Simulation summary

- orthorhombic Ge3VO8 in Cmmm, #65: DFT (r2SCAN) E_hull (compound itself excluded from the hull) 6 meV atom⁻¹
- rhombohedral Ga2SeS2 in R3m, #160: r2SCAN+rVV10 formation enthalpy -0.71 eV/atom